[r2SCAN] amorphous InGaZnO4 of low density (4.75 g/cm³), 12 O atoms (those within 4 Å of the defect) at an O vacancy holding two H (charge 0; as two H on metals; the missing O was bonded to 1 In, 1 Ga and 1 Zn; nearest metals Ga at 2.0 Å, Zn at 2.2 Å, In at 2.2 Å, Ga at 3.0 Å and Zn at 3.7 Å) (remark: not checked against measurements; a learned potential made the glass): average O 1s XPS binding-energy shift (initial-state approximation, referenced to the same atoms without the defect) = -0.01 eV
[r2SCAN] amorphous phase of In-Ga-Zn-O with 2:1:1 cation stoichiometry, 19 O atoms (those within 4 Å of the defect) at an O vacancy holding one H (charge -1; as H on metal; the missing O was bonded to 3 In and 1 Zn; nearest metals Ga at 1.6 Å, In at 1.7 Å, In at 2.4 Å, Zn at 3.0 Å and In at 3.6 Å) (remark: not checked against measurements; a learned potential made the glass; metals trap two of the electrons, and in HSE06 such forms are almost never as stable as charge +1; without the cell's charged background, about 0.2 eV higher per unit of positive charge): average O 1s XPS binding-energy shift (initial-state approximation, referenced to the same atoms without the defect) = -0.05 eV
[r2SCAN] amorphous phase of In-Ga-Zn-O with 4:2:3 cation stoichiometry, 12 O atoms (those within 4 Å of the defect) at an O vacancy (charge 0; the missing O was bonded to 1 In, 1 Ga and 1 Zn; nearest metals Ga at 1.6 Å, Zn at 1.7 Å, In at 2.3 Å, In at 3.0 Å and Zn at 3.1 Å) (remark: not checked against measurements; a learned potential made the glass): average O 1s XPS binding-energy shift (initial-state approximation, referenced to the same atoms without the defect) = 0.03 eV
[PBEsol on HSE06 geometries] amorphous SiO2 on rutile SnO2(101), model's 63 O atoms bonded to two Si in the amorphous SiO2 in a stack (remark: atoms' shifts narrowly missed their lab check; one small model of the interface; includes this model's interface dipole): mean initial-state O 1s binding-energy shift (relative to the mean line inside the rutile SnO2) = -0.61 eV, lowest initial-state O 1s binding-energy shift (relative to the mean line inside the rutile SnO2) = -1.18 eV, highest initial-state O 1s binding-energy shift (relative to the mean line inside the rutile SnO2) = 0.07 eV